At the DFT-r2SCAN level, the (10-10) surface of CuBe3AlO5 in P3m1 shows a surface energy σ of 1.82 J/m^2.
According to r²SCAN+rVV10, a (312)-oriented surface of AlBe₂SbTe₂ in Imm2 has a surface energy σ of 0.65 J/m^2.
According to DFT-r2SCAN, a (110)-oriented surface of Al₅Gd₃O₁₂ in Ia3̄d has a surface energy σ of 2.09 J/m^2.
According to DFT-r2SCAN, a (331)-oriented surface of Sn₃Ac in Pm3̄m has a surface energy σ of 0.58 J/m^2.